We ran DFT (PBEsol) on Ni impurity at the Σ5 (210)[001] symmetric tilt grain boundary in face-centered cubic Al (1 solute atom per 0.89 nm²) (remark: only its sign in r2SCAN was checked against measurements; may depend on the cell's size) and found that its Rice-Wang change in work of separation per solute atom, solute at its most stable site on either fracture surface (negative if embrittling) is 0.89 eV.
We ran RPBE on S substituting for Si at the coincidence interface of tetragonal MoSi2(110) with TiN(001) (one solute atom per 1.06 nm², matched at 6:12 surface cells, rotated by 1.7°, TiN strained by 2.7% and -3.8%) (remark: the same calculation in r2SCAN missed its lab check; an idealized interface, with no sites tried inside the TiN) and found that its change in ideal work of separation per segregant atom, Rice-Wang thermodynamic model, segregant on the TiN fracture surface (negative if embrittling) is -0.03 eV.
We ran r2SCAN meta-GGA on Li in bcc Mo at the Σ = 3 symmetric tilt boundary, GB plane (111), rotation axis [1-10] (1 solute atom per 0.69 nm²) (remark: only its sign was checked against measurements) and found that its Rice-Wang change in work of separation per solute atom, solute at its most stable site on either fracture surface (negative if embrittling) is -1.56 eV and its change in work of separation per unit area (solute at its most stable site on either fracture surface) is -0.36 J/m^2.
When Ru substituting for Co at the coincidence interface of Si-terminated CoSi2(111) with Ru(0001) (A = 0.86 nm² per solute, coincidence lattice of 7:13 surface meshes, azimuthal rotation 5.2°, Ru strained by 2% and 2%) is calculated with DFT (PBEsol) (remark: the same calculation in r2SCAN missed its lab check; an idealized interface, with no sites tried inside the Ru; the conductor would break within itself first), the change in Griffith work of interfacial separation per solute atom (Rice-Wang, negative if embrittling), solute on the ruthenium fracture surface is 3.55 eV.
We ran DFT (PBEsol) on Au at the Cu(111)/Ta2N(0001) coincidence interface (trigonal Ta2N, Ta-terminated) (solute coverage 1 atom per 0.72 nm², 13:9 coincidence cell, 13.9° rotation, Ta2N strained -1.2% and -1.2%) (remark: the same calculation in r2SCAN missed its lab check; an idealized interface, with no sites tried inside the Ta2N; the conductor would break within itself first) and found that its change in ideal work of separation per segregant atom, Rice-Wang thermodynamic model, segregant on the Ta2N fracture surface (negative if embrittling) is -0.59 eV.
When Nb substituting for Rh at the Σ5 (310)[001] symmetric tilt grain boundary in RhAl with the CsCl structure (1 solute atom per 0.84 nm²) is calculated with RPBE (remark: not checked against measurements), the free-surface minus interface segregation energy per solute atom (Rice-Wang, negative = embrittling), with the solute at its as-cleaved surface site is 1.13 eV.
When Si at the Σ5 (310)[001] symmetric tilt grain boundary in bcc Ta (one solute atom per 1.04 nm²) is calculated with r2SCAN meta-GGA (remark: only its sign was checked against measurements; the host has moments that may be an artifact; the cut leaves faces that lie above the crystal's plain ones), the free-surface minus interface segregation energy per solute atom (Rice-Wang, negative = embrittling), with the solute at its as-cleaved surface site is -0.64 eV and the ΔW_sep (solute at its as-cleaved surface site) is -0.10 J/m^2.
When chromium at the coincidence-lattice interface of molybdenum (110) with the tantalum-terminated (0001) face of WC-type TaN (solute coverage 1 atom per 1.05 nm², 15:14 coincidence cell, 0.4° rotation, TaN strained 1.4% and -0.7%) is calculated with r2SCAN meta-GGA (remark: this method missed its lab check; an idealized interface, with no sites tried inside the TaN; the host has moments that may be an artifact), the change in Griffith work of interfacial separation per solute atom (Rice-Wang, negative if embrittling), solute on the molybdenum fracture surface is -0.27 eV and the change in the Griffith work of interfacial separation due to the solute (solute on the Mo fracture surface) is -0.04 J/m^2.
We ran r2SCAN meta-GGA on P-for-W substitution at the CSL interface of tetragonal WSi2(110) and TiN(111) (N-terminated) (solute coverage 1 atom per 0.71 nm², 4:9 coincidence cell, 0.2° rotation, TiN strained 1.2% and 0.4%) (remark: this method missed its lab check; an idealized interface, with no sites tried inside the TiN; may depend strongly on the coverage; the fracture surfaces are metastable) and found that its change in ideal work of separation per segregant atom, Rice-Wang thermodynamic model, segregant on the WSi2 fracture surface (negative if embrittling) is -3.44 eV and its solute effect on work of separation, ΔW_sep per unit area, solute on the WSi2 cleavage surface is -0.78 J/m^2.
When La at the Cu Σ3 (111)[1-10] symmetric tilt GB (fcc) (1 solute atom per 0.66 nm²) is calculated with DFT (PBEsol) (remark: only its sign in r2SCAN was checked against measurements), the Rice-Wang change in work of separation per solute atom, solute at its most stable site on either fracture surface (negative if embrittling) is -3.21 eV.
When fcc Au Σ11 (113)[1-10] symmetric tilt grain boundary containing S solute (1 solute atom per 0.71 nm²) is calculated with DFT (PBEsol) (remark: only its sign in r2SCAN was checked against measurements), the Rice-Wang change in work of separation per solute atom, solute at its most stable site on either fracture surface (negative if embrittling) is -1.69 eV.
When Mg segregated to the coincidence interface between Cu(001) and TiN(001) (solute coverage 1 atom per 0.83 nm², 13:9 coincidence cell, 33.7° rotation, TiN strained 1.5% and 1.5%) is calculated with r2SCAN meta-GGA (remark: this method missed its lab check; an idealized interface, with no sites tried inside the TiN), the change in ideal work of separation per segregant atom, Rice-Wang thermodynamic model, segregant on the TiN fracture surface (negative if embrittling) is 1.79 eV and the solute effect on work of separation, ΔW_sep per unit area, solute on the TiN cleavage surface is 0.35 J/m^2.
When carbon segregated at the Cu(111)∥Mo(110) coincidence interface (A = 1.11 nm² per solute, coincidence lattice of 10:8 surface meshes, azimuthal rotation 5.3°, Mo strained by 0.3% and -1.7%) is calculated with DFT (PBEsol) (remark: the same calculation in r2SCAN missed its lab check; an idealized interface, with no sites tried inside the Mo; the conductor would break within itself first), the change in Griffith work of interfacial separation per solute atom (Rice-Wang, negative if embrittling), solute on the copper fracture surface is 1.64 eV.
When In at the coincidence interface of Mo(110) with β-Si3N4(0001) (one solute atom per 1.05 nm², matched at 15:2 surface cells, rotated by 19.5°, Si3N4 strained by 3.6% and 1.5%) is calculated with RPBE (remark: the same calculation in r2SCAN missed its lab check; an idealized interface, with no sites tried inside the Si3N4; the fracture surfaces are metastable), the change in Griffith work of interfacial separation per solute atom (Rice-Wang, negative if embrittling), solute on the molybdenum fracture surface is -1.09 eV.
We ran r2SCAN+rVV10 on Zr at the coherent Cu(111)/bilayer h-BN interface (solute coverage 1 atom per 0.66 nm², 1:1 coincidence cell, 0° rotation, BN strained 0.7% and 0.7%) (remark: the same calculation in r2SCAN missed its lab check; an idealized interface, with no sites tried inside the BN) and found that its change in Griffith work of interfacial separation per solute atom (Rice-Wang, negative if embrittling), solute on the copper fracture surface is 0.17 eV and its change in the Griffith work of interfacial separation due to the solute (solute on the Cu fracture surface) is 0.04 J/m^2.
We ran r2SCAN meta-GGA on indium segregated at the Mo(110)∥Si-terminated 3C-SiC(111) coincidence interface (solute coverage 1 atom per 0.84 nm², 6:5 coincidence cell, 19.5° rotation, SiC strained 2.3% and 0.2%) (remark: this method missed its lab check; an idealized interface, with no sites tried inside the SiC; includes a transfer of charge that parted faces wouldn't have) and found that its change in ideal work of separation per segregant atom, Rice-Wang thermodynamic model, segregant on the SiC fracture surface (negative if embrittling) is -2.10 eV and its solute effect on work of separation, ΔW_sep per unit area, solute on the SiC cleavage surface is -0.40 J/m^2.
When Ru_Cu at the θ-CuAl2(001)/TiN(001) CSL interface with Al termination of the θ-CuAl2 (solute coverage 1 atom per 0.72 nm², 1:4 coincidence cell, 0° rotation, TiN strained 0.3% and 0.3%) is calculated with DFT (PBEsol) (remark: the same calculation in r2SCAN missed its lab check; an idealized interface, with no sites tried inside the TiN), the change in ideal work of separation per segregant atom, Rice-Wang thermodynamic model, segregant on the CuAl2 fracture surface (negative if embrittling) is 0.54 eV.
When Ni substitution for Ti at the (131) TB of C54 TiSi2 (areal solute density 1/0.73 nm⁻², indices referred to a cell with a < b < c) is calculated with RPBE (remark: not checked against measurements), the Rice-Wang change in work of separation per solute atom, solute at its most stable site on either fracture surface (negative if embrittling) is -1.22 eV.
We ran r2SCAN meta-GGA on Sn at the Ir Σ3 (112)[1-10] symmetric tilt GB (fcc) (1 solute atom per 0.72 nm²) (remark: only its sign was checked against measurements) and found that its Rice-Wang change in work of separation per solute atom, solute at its most stable site on either fracture surface (negative if embrittling) is -2.37 eV and its change in work of separation per unit area (solute at its most stable site on either fracture surface) is -0.52 J/m^2.
We ran r2SCAN meta-GGA on N at the Σ9 (114)[1-10] symmetric tilt grain boundary in bcc W (one solute atom per 0.85 nm²) (remark: only its sign was checked against measurements) and found that its free-surface minus interface segregation energy per solute atom (Rice-Wang, negative = embrittling), with the solute at its as-cleaved surface site is -0.66 eV and its ΔW_sep (solute at its as-cleaved surface site) is -0.12 J/m^2.
When interstitial F at the coincidence interface of Al3Sc(111) with N-terminated WC-type TaN(0001) (solute coverage 1 atom per 0.87 nm², 1:4 coincidence cell, 0° rotation, TaN strained -1.6% and -1.6%) is calculated with RPBE (remark: the same calculation in r2SCAN missed its lab check; an idealized interface, with no sites tried inside the TaN; the fracture surfaces are metastable; the conductor would break within itself first), the change in ideal work of separation per segregant atom, Rice-Wang thermodynamic model, segregant on the TaN fracture surface (negative if embrittling) is -2.63 eV.
We ran r2SCAN meta-GGA on the (011) twin boundary in MnP-type NiSi with interstitial B (1 solute atom per 0.66 nm²) (remark: not checked against measurements) and found that its Rice-Wang change in work of separation per solute atom, solute at its most stable site on either fracture surface (negative if embrittling) is -1.19 eV, its change in work of separation per unit area (solute at its most stable site on either fracture surface) is -0.29 J/m^2 and its E(solute at its most stable site on either fracture surface) − E(solute on an interstitial site in bulk NiSi) is -1.69 eV.
We ran r2SCAN meta-GGA on Ta substitution for Si at the Σ11 (113)[1-10] symmetric tilt GB in fluorite NiSi2 (1 solute atom per 0.72 nm²) (remark: not checked against measurements; the cut leaves faces that lie above the crystal's plain ones) and found that its Rice-Wang change in work of separation per solute atom, solute at its most stable site on either fracture surface (negative if embrittling) is 1.60 eV, its change in work of separation per unit area (solute at its most stable site on either fracture surface) is 0.36 J/m^2 and its free-surface segregation energy from its most stable form, off the lattice sites beside an empty Si site, in bulk NiSi2 (negative if bound) (solute at its most stable site on either fracture surface) is 0.02 eV.
We ran r2SCAN+rVV10 on As substituting for Si at the coincidence interface of B20 CoSi(001) with two sheets of graphene (one solute per 0.77 nm² of interface, 4:15 surface-cell match, rotation angle 15°, graphene under 0.8% and -3% in-plane strain) (remark: the same calculation in r2SCAN missed its lab check; an idealized interface, with no sites tried inside the graphene; r2SCAN probably overstates its magnetism; may not be fully relaxed; the host has moments that may be an artifact; the interface was relaxed in a higher electronic state) and found that its change in ideal work of separation per segregant atom, Rice-Wang thermodynamic model, segregant on the CoSi fracture surface (negative if embrittling) is -0.10 eV and its solute effect on work of separation, ΔW_sep per unit area, solute on the CoSi cleavage surface is -0.02 J/m^2.